Calculated properties

HSE06 on r²SCAN geometries gives an O atom (bonded to 2 In and 1 Zn; 2.96 Å from the defect) at interstitial H (charge -1; as H on metal; nearest metals In at 1.8 Å, In at 2.0 Å, Ga at 2.8 Å, Zn at 3.3 Å and Zn at 3.4 Å) in non-crystalline In–Ga–Zn oxide with [In]:[Ga]:[Zn] = 4:2:3 (remark: such values missed their lab check; a learned potential made the glass; usually not the lowest form at this charge; includes a lasting rearrangement of the glass) an oxygen-17 quadrupolar coupling C_Q of 6.13 MHz.